With r²SCAN, we obtain for Mo6B3C (Amm2) (-1.5% biaxial strain in the (001) plane, other dimensions held) (remark: doubtful: two programs disagree under PBEsol) a minimum first-shell distance around C of 2.021 angstrom.